DFT results

Calculations on the reaction Mo(CO)4* + CO(g) → Mo(CO)5* at the added Mo atom (originally bonded to 4 Mo) on Mo(110) surface with an adatom (1.75 nm² surface cell) with r2SCAN+rVV10 (remark: not checked against measurements; a ligand lies nearer to the terrace than to the adatom; a state may be metastable) yield a ligand-uptake reaction energy of -2.37 eV. With HSE06-D3(BJ)//r2SCAN+rVV10, we obtain for the reaction Hf(NMe2)2* + F* + Ga(NMe2)3(g) → Hf(NMe2)3* + GaF(NMe2)2(g) at a top Hf atom (originally bonded to already come out onto the surface, 6.3 Å from its site, and has 6 F) on fluorinated (-111) surface of monoclinic HfO2 with 18.3 F atoms per nm² (with surface reconstruction, 1.31 nm² surface cell) (remark: not checked against measurements; the surface has many rebuilt forms, and lower ones may exist; the surface is metastable, as it has a lower form) a ligand-uptake reaction energy of 0.28 eV. With RPBE//r2SCAN+rVV10, we obtain for the reaction AlCl* + F* + HCl(g) → AlCl2* + HF(g) at the added Al atom (originally bonded to 5 F) on α-AlF3(01-12) with one added AlF3 unit (1.92 nm² cell) (remark: not checked against measurements; a state may be metastable) a ligand-uptake reaction energy of 0.53 eV. With ωB97M-V//r2SCAN+rVV10, we obtain for the reaction InBr* + F* + SiBr4(g) → InBr2* + SiFBr3(g) at a top In atom (originally bonded to 6 F) on (01-12) InF3 (1.17 nm² surface cell) (remark: not checked against measurements; a state may be metastable) a ligand-uptake reaction energy of -0.61 eV.